First-principles data

1. a single Mo adatom on one layer of pseudomorphic Ir on Rh(111): r²SCAN+rVV10 (remark: this method missed its lab check on metal adatoms; the program warned about an electronic state; the slab's magnetism may be an artefact; the added element's arrangement is assumed) adsorption energy from the free atom (negative if bound) -4.952 eV
2. a-InGaZnO<sub>4</sub> at a low density of 4.75 g/cm³, Zn atom (bonded to 4 O; 3.91 Å from the defect) at an O vacancy (charge 0; the missing O was bonded to 1 In and 2 Ga; nearest metals Ga at 1.5 Å, In at 1.9 Å, Ga at 2.7 Å, Zn at 3.2 Å and Zn at 3.3 Å): HSE06 on r²SCAN geometries (remark: such values missed their lab check; a learned potential made the glass) quadrupole coupling C_Q of ⁶⁷Zn 22.3 MHz
3. amorphous HfO<sub>2</sub> with 6.7 OH/nm², reaction O-H* + Zr(NMe2)4 → O-Zr(NMe2)3* + HNMe2 (Zr(NMe2)4 = tetrakis(dimethylamido)zirconium), A = 1.19 nm², P = 10 Pa: transition-state theory on optB88-vdW//r²SCAN+rVV10 (remark: not checked against measurements; an upper limit; one patch of a glass that a learned potential made; with estimated vibrations) Arrhenius activation energy of desorption of the gaseous product (250 °C) 0.94 eV, log10 of the rate constant of desorption of the gaseous product in s⁻¹ (250 °C) 10.2
4. amorphous In-Ga-Zn oxide (In:Ga:Zn = 3:2:1), O atom (bonded to 2 In and 1 Ga at 1.80 to 2.17 Å), defect-free, quenched sample 1: r2SCAN meta-GGA (remark: such values missed their lab check; a learned potential made the glass) quadrupole coupling C_Q of ¹⁷O 5.67 MHz, field-gradient asymmetry η 0.10
5. tetragonal (P42/nmc) HfO2 with Si on 9.38% of the cation sites, stress-free, one quasi-random Hf29Si3O64 cell: r2SCAN meta-GGA (remark: not checked against measurements; the tetragonal cell is distorted, and is tetragonal only on average) shortest edge of the pseudocubic cell 5.020 Å, middle edge of the pseudocubic cell 5.027 Å, longest edge of the pseudocubic cell 5.241 Å
6. Ge(100)-(2×1), with one H on each dimer atom, band of the torsion of CH3 bonded to N (4 modes per cell) at the reacting site after the step Ge-H* + Hf(NEtMe)4 → Ge-Hf(NEtMe)3* + HNEtMe, 1.3 nm² cell: rev-vdW-DF2 (remark: not checked against measurements; the product may have lower forms) infrared intensity (per cell, field normal to the surface) 4.9 km/mol
7. gas-phase reaction Pt(CH3)2(cod) → Pt(CH3)2 + cod, cod: 1,5-cyclooctadiene: CCSD(T)//PBE0-D3(BJ) (remark: not checked against measurements) reaction enthalpy at 298 K 234.5 kJ/mol
8. cubic diamond (carbon), point defect Ba<sub>C</sub>: HSE06 hybrid DFT distance from the Ba atom to its nearest neighbour, C (charge -1) 2.00 Å, displacement of the Ba atom from the lattice site (charge -1) 0.20 Å, distance from the Ba atom to its nearest neighbour, C (charge -2) 2.08 Å, displacement of the Ba atom from the lattice site (charge -2) 0.04 Å
9. CCHCHC(O)CHC* + O* → CCHC(O)CHCC* + OH* step on the (110) surface of Mo: rev-vdW-DF2 (remark: this method missed its lab check) activation barrier from the separately adsorbed reactants 1.97 eV
10. h-BN-like GaN with 25% Lu substitution on the cation sublattice, layers constrained to be planar, zero stress, one Ga<sub>36</sub>Lu<sub>12</sub>N<sub>48</sub> special quasirandom structure (SQS): r2SCAN meta-GGA (remark: the same calculation in HSE06 missed its lab check) calculated band gap (counting any defect levels) 1.51 eV
11. gaseous WO(NH2)2, name: diamidooxotungsten: CCSD(T)//ωB97X-D3(BJ) (remark: not checked against measurements) vertical ionization energy 7.12 eV, adiabatic ionization energy 7.12 eV, adiabatic electron affinity 0.60 eV, anion vertical detachment energy 1.29 eV
12. hydrogenated amorphous Si network (H<sub>12</sub>Si<sub>108</sub>) in which 10% of the atoms are H, reaction Si-Si + H2 → Si-H + H-Si of one molecule with one Si-Si bond, avg. over 3 typical bond sites: rev-vdW-DF2 on r²SCAN+rVV10 geometries (remark: barely checked against measurements; a learned potential made the glass; probably about 0.2 eV too low, to judge by coupled cluster on molecules) activation barrier (from the molecule's lowest state beside the bond) 1.74 eV
13. the reaction Co(tmeda)* → Co(CH3N(CH3)CH2CHN(CH3)CH3)* + H* on Co(0001), tmeda: tetramethylethylenediamine: r²SCAN+rVV10//rev-vdW-DF2 (remark: this method puts whole depositions too far uphill) reaction energy (each species adsorbed separately) 0.50 eV
14. fluorinated beta-Ga<sub>2</sub>O<sub>3</sub>(010), 11.6 F/nm², reaction Ga(OiPr)3* → Ga vacancy + Ga(OiPr)3(g) at a top Ga atom (originally bonded to 3 F and 2 O), simulation cell with a 1.37 nm² cross-section parallel to the surface: HSE06-D3(BJ)//r²SCAN+rVV10 (remark: not checked against measurements; a state may be metastable; the surface is metastable, as it has a lower form) desorption energy of the etch product 5.13 eV
15. amorphous In-Ga-Zn oxide (In:Ga:Zn = 4:2:3), O atom (bonded to 1 In, 1 Ga and 1 Zn; 3.23 Å from the defect) at an O vacancy holding one H (charge -1; as H on metal; the missing O was bonded to 1 In, 1 Ga and 2 Zn; nearest metals Zn at 1.6 Å, In at 2.0 Å, In at 2.2 Å, Zn at 2.3 Å and Ga at 3.0 Å): r2SCAN meta-GGA (remark: not checked against measurements; a learned potential made the glass; it may ionize in a larger cell; metals trap two of the electrons, and in HSE06 such forms are almost never as stable as charge +1; without the cell's charged background, about 0.2 eV higher per unit of positive charge; with the core hole its sign may differ) initial-state O 1s binding-energy shift (relative to its element's mean in the defect-free film) -0.33 eV, initial-state O 1s binding-energy shift (relative to the same atom without the defect) 0.17 eV
16. CH<sub>2</sub>CO* + O* → CHCO* + OH* step on the (110) surface of W: harmonic transition-state theory on r²SCAN+rVV10//rev-vdW-DF2 (remark: the same calculation in rev-vdW-DF2 missed its lab check on barriers) log10 of the forward rate constant in s⁻¹ (200 °C, per site at unit coverages) -1.9, log10 of the forward rate constant in s⁻¹ (300 °C, per site at unit coverages) 0.8, log10 of the forward rate constant in s⁻¹ (400 °C, per site at unit coverages) 2.7, log10 of the backward rate constant in s⁻¹ (300 °C, per site at unit coverages) 5.0
17. alpha-aluminum oxide [R-3c], point defect Au<sub>i</sub>: r2SCAN meta-GGA (remark: this charge state isn't settled) distance from the Au atom to its nearest neighbour, O (charge -3) 2.23 Å
18. tantalum nitride (TaN) [Fm-3m], cleavage along the (100) plane, cleaved between atomic layers 2.20 Å apart, each surface terminated by both Ta and N: PBEsol on rescaled r²SCAN geometries (remark: not checked against measurements; may be of another magnetic state; in r2SCAN the structure is unstable, or nearly so, even before it's strained) rigid work of separation (both faces together, unrelaxed) 3.90 J/m², peak traction (in rigid separation, estimated at r2SCAN's peak opening) 38.0 GPa
19. O_Ti defect 0.2 Å beneath the Si/Ti-terminated (0001) surface of Ti<sub>5</sub>Si<sub>3</sub>, relaxed O position: off-site: RPBE on rescaled rev-vdW-DF2 geometries (remark: the same calculation in rev-vdW-DF2 missed its lab check on pure metals) substitution energy (O taken from gaseous H2O minus H2, Ti returned to solid Ti) -0.86 eV
20. amorphous In-Zn-O with In:Zn = 2:1, O atom (neighbours Zn at 1.99 Å (which has 4 O), Zn at 2.00 Å (4 O), In at 2.06 Å (5 O), In at 2.12 Å (5 O); 2.47 Å from the defect) at an O vacancy holding two H (charge +1; as two H on metals; the missing O was bonded to 3 In and 1 Zn; nearest metals In at 2.2 Å, In at 2.2 Å, In at 2.5 Å, Zn at 2.6 Å and In at 3.3 Å): r2SCAN meta-GGA (remark: a learned potential made the glass; the structure isn't a minimum in HSE06; this form is never the stable one in HSE06) isotropic ¹⁷O hyperfine coupling -26.3 MHz, principal ¹⁷O hyperfine value (smallest in size) -6.9 MHz, principal ¹⁷O hyperfine value (middle in size) -7.3 MHz, principal ¹⁷O hyperfine value (largest in size) -64.7 MHz
21. amorphous HfO2 on amorphous InGa3Zn2O8, O atom (bonded to 2 Ga at 1.81 to 1.88 Å and 1 Zn at 1.93 Å; 3.2 Å from the defect's centre; 5.6 Å into the amorphous InGa3Zn2O8 from the interface) at an O vacancy with added N (charge -1; 6.2 Å into the amorphous InGa3Zn2O8 from the interface) in a stack: r²SCAN ΔSCF on HSE06 geometries (remark: atoms' shifts narrowly missed their lab check; one small model of the interface; includes a wider rearrangement of the stack) core-level O 1s binding-energy shift (relative to the mean line inside the amorphous InGa3Zn2O8 without the defect) -0.37 eV
22. amorphous 1:3:2 indium-gallium-zinc oxide, H atom (of a hydroxyl; nearest O at 0.970 and 2.67 Å; its O has Ga at 1.99 Å (which has 5 O), Ga at 2.00 Å (4 O), In at 2.44 Å (6 O)) at interstitial H (charge +1; as a hydroxyl; nearest metals Ga at 2.5 Å, Ga at 2.6 Å, In at 2.9 Å, In at 3.3 Å and Zn at 3.5 Å): LAK on r²SCAN geometries (remark: such values missed their lab check, which had only other elements; a learned potential made the glass) quadrupole coupling C_Q of ²H 0.291 MHz, field-gradient asymmetry η 0.03
23. copper (Cu) [Fm-3m], Cl atom adsorption on the (111) surface, Cl adsorbed mid-terrace on unreconstructed vicinal (332), coordinated to 1 terrace Cu, close-packed B-type steps (triangular microfacet), terrace width 11.7 Å, one Cl per 7.6 Å of step: GGA-PBEsol (remark: not checked against measurements; on a coarse k-mesh; may be a saddle) energy above its best site in the terrace's middle 0.50 eV
24. reaction H<sub>2</sub>O + SiCl(SiH<sub>3</sub>)<sub>3</sub> → HCl + Si(OH)(SiH<sub>3</sub>)<sub>3</sub> in aqueous solution, 1 M in pure H2O, no dissociation, no explicit solvent waters: ωB97M-V/C-PCM//B3LYP-D4 (remark: checked against only a few measurements) Gibbs energy of reaction at 25 °C 15.8 kJ/mol
25. wet-etch reaction in which aqueous NH<sub>2</sub>O⁻ breaks the Si-Si bond of silicon modeled as a Si(OH)<sub>3</sub>-SiH<sub>3</sub> cluster, associative attack at 1 molar etchant, with 3 more water molecules included explicitly: ωB97M-V/C-PCM//B3LYP-D4 (remark: this method missed its lab check; the change with temperature is unreliable; B3LYP-D4 and ωB97M-V disagree, so the saddle may be misplaced) log10 of the Eyring rate per bond in s⁻¹ (80 °C, 1 mol/L of etchant) 6.4
26. isolated Ni adatom on free-standing 1H-phase monolayer MoS<sub>2</sub> with one S vacancy in the top surface, strained biaxially by +6% (tensile), adsorbed from above: r²SCAN+rVV10 Bader charge of Ni -0.02 e, Hirshfeld moment of Ni 0.33 μB, net spin moment 0 μB, shortest Ni-Mo distance 2.53 Å
27. cluster of 5 W atoms on the bare TiC(100) surface, no chemical reaction with the support: RPBE (remark: the same calculation in r2SCAN+rVV10 missed its lab check) energy of the heaped or upright form less the flat-lying form -0.83 eV
28. structural model 3 of SiO<sub>2</sub> on (001)-oriented Si, added O atom (bonded to 1 H at 0.97 Å and 1 Si at 1.64 Å with an angle of 119°; 0.1 Å into the amorphous SiO2 from the interface) at a Si dangling bond (backed by three Si, a centre of the Pb family) with added OH (charge 0; 0.3 Å into the Si from the interface) in a stack: HSE06 ΔSCF (remark: atoms' shifts narrowly missed their lab check; one small model of the interface; includes a wider rearrangement of the stack; atoms move off their sites) core-level O 1s binding-energy shift (relative to the mean line inside the amorphous SiO2 without the defect) -1.37 eV
29. N on O's site in amorphous In-Ga-Zn oxide (In:Ga:Zn = 2:3:1), at an O site originally bonded to Ga at 1.86 Å, Zn at 2.05 Å, In at 2.10 Å, In at 2.30 Å, Fermi level at the conduction band minimum, against ½N2 and ½O2: HISS (remark: a learned potential made the glass; not checked against measurements, and a related check on crystals missed; a single hole may be bound too weakly; one site in one model) formation energy (charge 0) 5.31 eV
30. β-Si<sub>3</sub>N<sub>4</sub>(0001) (6.0 NH<sub>2</sub>/nm², 6.0 NH/nm²), F atom (in ClF, which has no bond to the surface; bonded to Cl; accepting an H bond from N) of reacted ClF3 (split into ClF2 (with no bond to the surface) and F (on N)), adsorbed at a surface density of 0.67 × 10¹⁴ per cm²: r²SCAN on r²SCAN+rVV10 geometries (remark: other products may be lower) Bader charge of F (ground state) -0.51 e
31. reaction RuO(Cp)* → Ru(Cp)* + O* on Ru(0001): optB88-vdW//rev-vdW-DF2 (remark: the same calculation in rev-vdW-DF2 missed its lab check) activation barrier from the adsorbed reactant 0.14 eV
32. HfO2/SiO2 on Si(001), Si atom (bonded to 4 O at 1.62 to 1.64 Å; 1.8 Å into the amorphous SiO2 from the Si/SiO2 interface at the channel's upper face) in a stack: PBEsol ΔSCF on HSE06 geometries (remark: atoms' shifts narrowly missed their lab check; one small model of the interface; the frozen core made Si's shifts 12% too large in test molecules; includes this model's interface dipole) core-level Si 2p binding-energy shift (relative to the mean line inside the Si) 3.42 eV, initial-state part of the Si 2p shift (relative to the mean line inside the Si) 1.55 eV, final-state (screening) part of the Si 2p shift (relative to the mean line inside the Si) 1.87 eV